compound	space group	functional	result
Au2MgSr2	#12	r2SCAN meta-GGA	colour parameter L* 86; color coordinate a* -2; CIE b* 4; chroma (C*ab) 4
NbV2MoTe8	Pmm2	r²SCAN+rVV10	ΔHf -0.41 eV/atom
GeSiCl	#164	r²SCAN+rVV10	V/N 24.2 Å3/atom
Sc4GaSbN	Cmcm	r2SCAN meta-GGA	average volume of scandium atoms by Bader partitioning 12.0 Å^3; average volume of gallium atoms by Bader partitioning 35.5 Å^3; average volume of antimony atoms by Bader partitioning 38.9 Å^3; average volume of nitrogen atoms by Bader partitioning 13.8 Å^3